{"formula": "NaLaCr2O4", "sg": "P4/mmm", "xc": "r2SCAN+U", "calculated density [g/cm³]": 5.33, "decomposition energy (negative if stable) [meV/atom]": 148}
{"formula": "LaCuSiTe4", "sg": "Ama2", "case": "treated as non-magnetic", "xc": "r2SCAN+rVV10", "calculated density [g/cm³]": 5.85, "cohesive energy [eV/atom]": 4.02}
{"formula": "CmPS3", "sg": "P2_1/c", "xc": "r2SCAN+rVV10", "calculated density [g/cm³]": 5.68, "decomposition energy (negative if stable) [meV/atom]": 199, "cohesive energy [eV/atom]": 4.50}
{"formula": "Pb2PoS", "sg": "R-3m", "xc": "r2SCAN+rVV10", "calculated density [g/cm³]": 8.72, "cohesive energy [eV/atom]": 3.36}
{"formula": "Ba4H7", "sg": "P6_3/mmc", "xc": "r²SCAN", "calculated density [g/cm³]": 4.47, "decomposition energy (negative if stable) [meV/atom]": 43, "cohesive energy [eV/atom]": 2.79, "D(EF) [per eV per atom]": 0.04}
{"formula": "Fr4SrCdTe4", "sg": "I222", "xc": "r2SCAN+rVV10", "calculated density [g/cm³]": 5.38, "decomposition energy (negative if stable) [meV/atom]": 53}
{"formula": "AlZr2Se6", "sg": "P3m1", "xc": "r2SCAN+rVV10", "calculated density [g/cm³]": 5.08, "decomposition energy (negative if stable) [meV/atom]": 35, "cohesive energy [eV/atom]": 4.85, "D(EF) [per eV per atom]": 0.02}
{"formula": "Y4ZrSi", "sg": "P-1", "xc": "r²SCAN", "calculated density [g/cm³]": 4.66, "decomposition energy (negative if stable) [meV/atom]": 86, "cohesive energy [eV/atom]": 4.77, "D(EF) [per eV per atom]": 0.86}
{"formula": "BeMnO3", "sg": "R-3", "xc": "r2SCAN+U", "calculated density [g/cm³]": 4.20, "decomposition energy (negative if stable) [meV/atom]": 168}
{"formula": "VSb2Se7", "sg": "P-1", "xc": "r2SCAN+rVV10", "calculated density [g/cm³]": 5.32, "decomposition energy (negative if stable) [meV/atom]": 86, "cohesive energy [eV/atom]": 3.26}
{"formula": "Rh3V2O10", "sg": "P4_2/mnm", "xc": "r²SCAN", "calculated density [g/cm³]": 6.25, "decomposition energy (negative if stable) [meV/atom]": 36, "cohesive energy [eV/atom]": 5.25, "D(EF) [per eV per atom]": 0.37}
{"formula": "ScAlO3", "sg": "P63cm", "xc": "r2SCAN+U", "calculated density [g/cm³]": 3.89, "measured": "ScAlO3 (perovskite, Pnma): density 4.28 g/cm³"}
{"formula": "ScMn2GaGe", "sg": "I4mm", "xc": "r²SCAN", "calculated density [g/cm³]": 5.84, "decomposition energy (negative if stable) [meV/atom]": 88, "cohesive energy [eV/atom]": 3.86, "D(EF) [per eV per atom]": 0.55}
{"formula": "Mo3Al4B2", "sg": "Cmcm", "xc": "r²SCAN", "calculated density [g/cm³]": 5.99, "decomposition energy (negative if stable) [meV/atom]": 168, "cohesive energy [eV/atom]": 5.13, "D(EF) [per eV per atom]": 0.38}
{"formula": "Ti2O3 (titanium(III) oxide)", "sg": "Fddd", "xc": "r²SCAN", "calculated density [g/cm³]": 4.52, "decomposition energy (negative if stable) [meV/atom]": 45, "cohesive energy [eV/atom]": 6.69, "D(EF) [per eV per atom]": 0.39, "measured": "Ti2O3 (R-3c): cohesive energy 6.7 eV per atom (heat of atomization of crystalline solid); Ti2O3 (trigonal, R-3c): density 4.6 g/cm³"}
{"formula": "K2NbAs2", "sg": "Ibam", "xc": "r²SCAN", "calculated density [g/cm³]": 3.32, "cohesive energy [eV/atom]": 3.43}